Simulation summary

When monoclinic HfNb2WC4 [Cm] is calculated with vdW-DF2, the E_form is -0.51 eV atom⁻¹.